DFT results

[HSE06] trigonal Br8 Co2 Cs3 K1 in #164: maximum absolute local magnetic moment on Co (atomic-sphere integration) = 2.60 Bohr magnetons